PET-OMAD-S (machine-learned potential) run on ordered Pt2Ge0.25Si0.75 (space group P2/m), (001)-plane biaxial strain: +1%, cell clamped out of plane finished: strain energy = 4.498 meV/atom, average in-plane stress (σxx + σyy)/2 (tensile > 0) = 4.504 GPa
PET-OMat-S (machine-learned potential) run on Cr4N3 (space group I4/mmm) finished: stiffness matrix element C44 = 81.34 GPa, polycrystalline Poisson's ratio ν (Hill average) = 0.209, isotropic aggregate VP = 6.916 km s⁻¹, vt (polycrystal) = 4.192 km s⁻¹, Debye characteristic temperature from elastic data = 658.9 K
PET-OMAD-S (machine-learned potential) run on Hg2AgAu (space group Pmm2), biaxial ε∥ = -1.5%, (001) plane finished: strain energy = 1.733 meV/atom, average in-plane stress (σxx + σyy)/2 (tensile > 0) = -0.910 GPa
MACE-MPA-0 (machine-learned potential) run on Li2Mg4CoAu (space group R-3m), +1.2% uniaxial strain along [0001] finished: average volume per atom = 17.1 A^3/atom